Computed values

formula	symmetry	system	method	remark	result
Sr3ZrSn2O9	Cmmm	+2% biaxial strain in the (010) plane, other dimensions held	SCAN	doubtful	directionally averaged hole effective mass (harmonic mean) 1.190 mₑ
GeSi2N4	Pm	-3% [001] uniaxial strain, lateral dimensions fixed	DFT-PBE	-	directionally averaged hole effective mass (harmonic mean) 1.114 mₑ; σ_uniaxial (tensile > 0) -10.74 GPa
AlBaBO3F2	P-62c	-1% equibiaxial strain in (0001)	DFT-PBEsol	doubtful	directionally averaged hole effective mass (harmonic mean) 3.940 mₑ
Na2SiO3	Cmc21	+1.2% biaxial strain in the (010) plane	DFT-PBEsol	doubtful	directionally averaged hole effective mass (harmonic mean) 3.218 mₑ
GaAlBN3	Cm	at 16 GPa	r2SCAN+D3(BJ)	doubtful	directionally averaged hole effective mass (harmonic mean) 0.878 mₑ
Ti3SrBa2O9	Cmmm	(001) in-plane biaxial strain of +3%, no out-of-plane cell relaxation	DFT-PBEsol	doubtful	directionally averaged hole effective mass (harmonic mean) 1.190 mₑ
Li4NCl	R-3m	-3% equibiaxial strain in (0001)	DFT-PBEsol	doubtful	directionally averaged hole effective mass (harmonic mean) 0.986 mₑ
ordered Hf0.75Ti0.25S2	P-4m2	-	WC	-	directionally averaged hole effective mass (harmonic mean) 0.282 mₑ
VTa3O10	Pm	-	GLLB-SC	-	directionally averaged hole effective mass (harmonic mean) 3.006 mₑ
hexagonal La2O3	-	+1.5% equibiaxial strain in (10-10)	r2SCAN+D4	doubtful	directionally averaged hole effective mass (harmonic mean) 1.567 mₑ
ordered Hf0.75Zr0.25O2	P-4m2	-1.6% equibiaxial strain in (100)	AM05	doubtful	directionally averaged hole effective mass (harmonic mean) 1.101 mₑ
InS	-	sheet, -0.5% biaxial strain in its plane	DFT-r2SCAN	-	directionally averaged hole effective mass (harmonic mean) 0.558 mₑ